MACE-MPA-0 (machine-learned potential) gives CaNbBi2O8 [Cmmm] a mean atomic volume of 14.4 Å3/atom.
r2SCAN+rVV10 predicts that an isolated sheet of HfVSnS₆ [Cm] (thickness of 2 layers) has a max. atomic spin moment ms of 1.115 μB.
DFT-r2SCAN predicts that the KCuS (0 0 1) surface [Pnma] (9.3 Å thick) has a surface energy σ of 0.40 J m⁻².
DFT-r2SCAN gives bismuth at the tellurium position (Bi_Te) in Zn₃GeTe₂F₆ [C2] (12.5% Bi substitution) an a-axis length of 12.86 Å, a b of 7.057 Å, a c-axis lattice parameter of 4.548 Å, an average bond length at the dopant site (4 nearest neighbors) of 2.719 Å and a lattice volume change on a per-atom basis of 0.881 %.
SevenNet-0 (machine-learned potential) gives Mn₂PtNi₉ [P-3m1] a lowest q = 0 optical phonon frequency ν_opt (minus sign if imaginary) of 83.36 cm-1.
PET-OMat-S (machine-learned potential) gives Cs₂PbCl₂Br₂ [I4/mmm] an incompressibility of 14 GPa.
DFT-r2SCAN predicts that Y substituting for Ta in TaB2 [P-3m1] (1 in 18) has an a-axis length of 3.096 Å, a c-axis lattice parameter of 3.338 Å, an average bond length at the dopant site (12 nearest neighbors) of 2.485 Å and a lattice volume change on a per-atom basis of 1.304 %.
DFT-r2SCAN gives arsenic at the antimony position (As_Sb) in SrBeSbH [P3m1] (1 of 9 replaced) a substitutional energy of -0.37 eV.
DFT-HSE06 gives platinum at the nickel position (Pt_Ni) in Ni₂GeO₄ [I4₁/amd] (1 of 8 replaced) (remark: doubtful: it includes the strain energy of another functional's geometry) a substitutional energy of 4.85 eV.
PBEsol+D3 gives In₄N₂AsSb [Pmm2] a DOS within ~0.4 eV of EF of 0.247 states/eV per atom.
BEEF-vdW gives cadmium at the gold position (Cd_Au) in Ti₃Co₂Au₃ [P-62m] (1 of 9 replaced) (remark: doubtful: it includes the strain energy of another functional's geometry) a substitutional energy of 0.57 eV.
MACE-MPA-0 (machine-learned potential) predicts that the (100) surface of IrB [Cmcm] (4.0 Å film) has a surface energy σ of 2.28 J m⁻².
DFT-PBEsol predicts that a (010) film of Ba2Ag2Sn (about 13 Å thick (on the ordered crystal's own axes), with Au for the outermost Ag) has a mean distance to the closest neighbouring atom of 3.003 Å, a vertical distance between the top and bottom atoms of 11.29 Å and a distance from a substituted site to the nearest host atom in the film of 2.781 Å.
DFT-r2SCAN predicts that sulfur at the oxygen position (S_O) in Ti₂OF₅ [Imm2] (1 of 4 replaced) has a DOS within ~0.4 eV of EF of 0.360 states/eV per atom, a spin polarization P close to the Fermi level of 87.64 %, a net spin magnetic moment per cell of 4 μB and a max. atomic spin moment ms of 0.502 μB.
DFT-r2SCAN gives CaNi₄Sn₆ [I-42m] a DOS within ~0.4 eV of EF of 0.505 states/eV per atom.
MACE-MPA-0+D3(BJ) (machine-learned potential) gives lead at the arsenic position (Pb_As) (site 2 of 2) in monoclinic As₂Se₃ (1 of 16 replaced) (remark: doubtful: it relaxed to a cell whose proportions differ from the given one's by over 8%) a substitutional energy of -0.44 eV.
DFT-PBEsol predicts that hafnium at the yttrium position (Hf_Y) in a sheet of YI₃ (1 of 8 replaced) has a VBM depth below vacuum of 3.96 eV.
DFT-HSE06 predicts that ScW5 [C2/m] has a DOS within ~0.4 eV of EF of 0.557 states/eV per atom.
HSE12s gives a neutral zinc vacancy (V_Zn) (4-fold site) in Ca₂Pt₄Zn₃Ga [P-4m2] (30-atom host supercell) a DOS within ~0.4 eV of EF of 0.266 states/eV per atom.
DFT-HSE06 gives trigonal Na₃InCl₆ a calculated widest band gap in the vicinity of the Fermi level of 5.360 eV and a calculated highest occupied to lowest unoccupied eigenvalue gap of 5.360 eV.
DFT (LDA) gives Pt₂AuCu₅ [I4/mmm] (remark: doubtful: it includes the strain energy of another functional's geometry) an enthalpy of formation of -0.05 eV per atom.
r2SCAN+D4 predicts that an isolated sheet of CaFAt [P4/nmm] (thickness of 2 layers) has a VBM depth below vacuum of 6.02 eV.
BEEF-vdW predicts that MgCuP [P-62m] (remark: doubtful: it includes the strain energy of another functional's geometry) has an enthalpy of formation of -0.41 eV per atom.
DFT-PBEsol predicts that rhenium at the tantalum position (Re_Ta) (7-fold site) in Ta₃B₄ [Immm] (1 of 15 replaced) has a substitutional energy of 1.54 eV.